DFT results

Within r2SCAN + SOC + Boltzmann transport with a constant mean free path, orthorhombic LuPdGe (#44) (geometry optimized at the r²SCAN level, axis convention a < c < b) (remark: the same calculation in r2SCAN missed its lab check; so anisotropic that a polycrystal's value can lie far from the mean) is found to have an apparent carrier density from the size of the mean Hall coefficient at 295 K of 1.43 ×10²² cm⁻³ and a Hall mobility at 295 K per nm of mean free path of 1.67 cm²/(V s).